First-principles data

* reaction SiHFI2(g) → SiHFI(g) + I(g): ωB97M-V//ωB97X-D3(BJ) (remark: not checked against measurements) BDE at 0 K 3.14 eV
* gaseous PtF5: ωB97M-V//ωB97X-D3(BJ) multiplicity of the electronic ground state 2
* 2H-Se2W, barium substituting for tungsten: r²SCAN+rVV10 with HSE06 band edges (remark: a charge may not be stable) most positive stable charge 1 e
* AlMe2Cl adsorbed on bare Si(111), with adatoms and rest atoms (2×2), coverage 0.65 per nm², reacted: split into AlCH3Cl (on Si) and CH3 (on Si), 1 Al-C bond opened: RPBE-D3//r²SCAN+rVV10 (remark: the same calculation in r2SCAN+rVV10 missed its lab check; counts from the monomer, though the vapour can be largely dimers; other products may be lower) ΔE_ads, reactive, from the gas phase (exothermic < 0) -2.23 eV
* amorphous HfO2 with 6.7 OH per nm², (cyclopentadienyl)tris(dimethylamido)hafnium adsorbed on a full inhibitor layer of methanethiol (bound by MeSH + OH* → CH3S* + H2O; 3.3 per nm²), less one molecule per cell,, 1.19 nm² cell: transition-state theory on optB88-vdW//r²SCAN+rVV10 (remark: not checked against measurements; one patch of a glass that a learned potential made; with estimated vibrations) kB T² d ln k_des/dT for molecular desorption at 250 °C 1.33 eV, log10 k_des (k_des in s⁻¹) for desorption of the intact molecule at 150 °C 3.2, log10 k_des (k_des in s⁻¹) for desorption of the intact molecule at 250 °C 6.3, log10 k_des (k_des in s⁻¹) for desorption of the intact molecule at 350 °C 8.3
* Hf0.5Zr0.5O2 with the monoclinic P21/c structure, Y acceptors on 6.25% of the cation sublattice, O-site vacancies (1.56%) providing charge compensation, stress-free, one quasi-random Hf15Zr15Y2O63 cell: DFT-HSE06 (remark: not checked against measurements) theoretical energy gap (counting any defect levels) 5.32 eV
* amorphous InGaZnO_x (In/Ga/Zn molar ratio 3/2/1), O atom (bonded to 1 In, 1 Ga and 1 Zn; 3.29 Å from the defect) at interstitial H (charge +1; as a hydroxyl; nearest metals Ga at 2.4 Å, Zn at 2.5 Å, Ga at 3.1 Å, In at 3.2 Å and Zn at 3.7 Å): LAK on r²SCAN geometries (remark: such values missed their lab check; a learned potential made the glass) ¹⁷O quadrupole coupling C_Q (eQV_zz/h) 4.75 MHz
* BN (F-43m), Cl migration by the interstitial mechanism, path: the lowest for long-range travel, charge +1: DFT-HSE06 (remark: not checked against measurements) ΔP_min, lowest principal value of the transition-state elastic dipole tensor less the orientational average of the ground-state one (P > 0 for expansion) -23.3 eV, middle principal value of the elastic dipole difference between the transition state and the orientational average of the ground state, positive for expansion -9.3 eV, highest principal value of the activation elastic dipole tensor (saddle point minus orientation-averaged ground state, positive for expansion) 22.4 eV
* AlCl3 adsorbed on bare Mo(110), coverage 0.89 per nm², intact: vdW-DF2 (remark: the same calculation in r2SCAN+rVV10 missed its lab check; counts from the monomer, though the vapour can be largely dimers; at best metastable, as a reacted form is lower in r2SCAN+rVV10) adsorption energy, negative when adsorption is favourable -1.75 eV
* splitting of Al(C2H5)Br2* into AlBr2* and C2H5* on Al-terminated γ-TiAl(110): RPBE//rev-vdW-DF2 activation energy from the adsorbed reactant 0.33 eV, energy of the activated complex relative to the reactant in the gas phase -0.60 eV
* a-InGaZnO4 (cooling rate 3 K/ps), O atom (bonded to 2 In, 1 Ga and 1 Zn; 2.70 Å from the defect) at an O vacancy holding one H (charge -1; as H on metal; the missing O was bonded to 2 Ga and 2 Zn; nearest metals Zn at 1.3 Å, Zn at 1.6 Å, Ga at 2.3 Å, In at 2.8 Å and Ga at 3.2 Å): LAK on r²SCAN geometries (remark: such values missed their lab check; a learned potential made the glass; it may ionize in a larger cell; metals trap two of the electrons, and in HSE06 such forms are almost never as stable as charge +1) ¹⁷O quadrupole coupling C_Q (eQV_zz/h) 3.51 MHz
* β-Si3N4(0001), surface coverage 6.0 NH2 nm⁻² and 6.0 NH nm⁻², reaction N-H* + Hf(NEt2)4 → N-Hf(NEt2)3* + HNEt2 (first ligand exchange), 1.50 nm² cell: r²SCAN+rVV10 (remark: this method missed its lab check on barriers; includes a rearrangement after desorption) Ea,overall incl. desorption (largest energy increase from any state to a later one) 1.17 eV
* the gas-phase reaction Ti(NMe2)(OMe)3 → Ti(NMe2)(OMe)2 + OMe: a collision-limit estimate on ωB97M(2)//PBE0-D3(BJ) (remark: not checked against measurements) upper limit of log10 k∞ (k∞ in s⁻¹) at 200 °C -25.4, upper limit of log10 k∞ (k∞ in s⁻¹) at 300 °C -17.6, upper limit of log10 k∞ (k∞ in s⁻¹) at 400 °C -12.1
* orthorhombic Cu3Ge, r2SCAN structure, axes a < c < b: r²SCAN + Boltzmann transport with a constant mean free path (remark: not checked against measurements) three-axis-averaged transverse orbital Δρ/ρ(0) at Bℓ = 100 T nm (ℓ the mean free path) 2.3 %, three-axis-averaged transverse orbital Δρ/ρ(0) at Bℓ = 1000 T nm (ℓ the mean free path) 43 %, three-axis-averaged longitudinal orbital magnetoresistance at Bλ = 100 T·nm 1.2 %, three-axis-averaged longitudinal orbital magnetoresistance at Bλ = 1000 T·nm 21 %
* gas-phase protolysis Al(N(CH3)2)3 + HI → Al(N(CH3)2)2I + HN(CH3)2: ωB97M-V//ωB97X-D3(BJ) heat of reaction ΔH at 298 K -67.1 kJ mol⁻¹, ΔrG(100 °C, 1 bar) -81.1 kJ mol⁻¹, ΔrG(200 °C, 1 bar) -84.8 kJ mol⁻¹, ΔrG(300 °C, 1 bar) -88.2 kJ mol⁻¹, ΔrG(400 °C, 1 bar) -91.6 kJ mol⁻¹
* aqueous conversion of [MnF3(H2O)3] (octahedral, quintet) to [MnF3(H2O)2] (square pyramidal, quintet), balanced by liquid water: PBE0-D3(BJ)/SMD//B3LYP-D4 with no outer waters (remark: not checked against measurements) standard Gibbs energy change at 25 °C 5.3 kJ mol⁻¹
* [Cu(C6H12NO4)(H2O)] (solvent: water), roughly tetrahedral, singlet, ligand bound by 1 alcohol OH, 1 amine N and 1 carboxyl O, protonated at alcohol O and coordinated alcohol O; ligand, in any protonation state: bicinate: ωB97M-V/SMD//B3LYP-D4 with 12 explicit outer waters net IAO charge on the outer-sphere waters -0.14 e
* reaction Mo(N(CH3)2)3* → Mo(N(CH3)2)2* + N(CH3)2* on Mo/N-terminated β-Mo2N(001): optB88-vdW//rev-vdW-DF2 (remark: this method puts whole depositions too far uphill) reaction energy with each species adsorbed separately 0.09 eV
* gaseous La(SH)3, name: tris(sulfanyl)lanthanum: ωB97M-V//ωB97X-D3(BJ) lanthanum 5d content of the orbital containing the added electron in the relaxed negative ion 49 %, lanthanum 6s content of the orbital containing the added electron in the relaxed negative ion 38 %, proportion of the added electron's orbital lying outside the occupied shells of the free atoms at the optimized anion geometry 10 %, rms radius of the anion orbital holding the extra electron after geometry relaxation 2.4 Å
* quartz (O2Si) (P3_221, No. 154), aluminum substituting for silicon, net spin 2 μB at charge +1 and 1 μB at charge 0: DFT-r2SCAN (remark: one charge would lose its carrier to a band; depends on the cell's size; this method missed its lab check) E(+/0) - E_VBM -0.20 eV, E_CBM - E(+/0) 6.80 eV
* encounter complex in the gas-phase protolytic reaction of Ga(C2H5)3 with CH3OH yielding Ga(C2H5)2(CH3O) and C2H6, singlet: ωB97X-D3(BJ) H–C separation for the bond created by the reaction 3.10 Å, Mayer bond order of the H–C bond formed in the reaction 0.00
* Si(OH)F2-NHSiH3 + H3PO4 reaction in water (Si–N bond breaking, silicon nitride cluster model), 3 further explicit waters, etchant at 1 mol/L, associative path: ωB97M-V/SMD//B3LYP-D4 (remark: this method missed its lab check; ωB97M-V's Si-N barriers are far below those from measured etch rates) ΔG‡ at 25 °C (maximum rise in G from the reactants or any prior minimum) 32.7 kJ mol⁻¹, per-bond log10 TST rate (rate in s⁻¹) for 1 M etchant at T = 25 °C 7.1, log_10 of the per-bond second-order Eyring rate constant (M⁻¹ s⁻¹) at 25 °C in the dilute limit 7.1
* a-Al2O3 with a surface OH coverage of 7.2 per nm², reaction Mo(CO)6 → Mo(CO)5* + CO at a full inhibitor layer of trichloro(propyl)silane (bound by Si(nPr)Cl3 + H* → SiC3H7Cl2* + HCl; 2.7 per nm²), 1.11 nm² cell: ωB97M-V//r²SCAN+rVV10 (remark: not checked against measurements; a higher saddle may lie on the way; one patch of a glass that a learned potential made; the slab has a lower form) ΔETS (vs. separated reactants) 2.65 eV, transition-state energy relative to the adsorbed state 3.45 eV
* amorphous InGaZnO_x (In/Ga/Zn molar ratio 10/1/1), In atom (bonded to 6 O; 2.75 Å from the defect) at interstitial H (charge -1; as a hydroxyl; nearest metals Ga at 2.4 Å, In at 2.4 Å, Zn at 2.6 Å, In at 2.8 Å and In at 3.1 Å): DFT-r2SCAN (remark: not checked against measurements; a learned potential made the glass; metals trap two of the electrons, and in HSE06 such forms are almost never as stable as charge +1; includes a lasting rearrangement of the glass; without the cell's charged background, about 0.2 eV higher per unit of positive charge; with the core hole its sign may differ) initial-state In 1s core-level shift (CLS) from the mean In binding energy in the defect-free film 0.53 eV, defect-induced initial-state shift in the In 1s binding energy of the same atom 0.27 eV